compound	symmetry	case	functional	remark	CQ(⁴⁷Ti) [MHz]
rutile titanium dioxide	P42/mnm, #136	Pd_Ti, charge +2, spin 1, about Cs symmetry, nucleus: Ti with 6 O at 1.82 to 2.18 Å, 2.18 Å from the atom with the most spin, mean of 2 alike	r2SCAN on HSE06 geometries	not checked against measurements; a lower, rearranged state exists	-16.7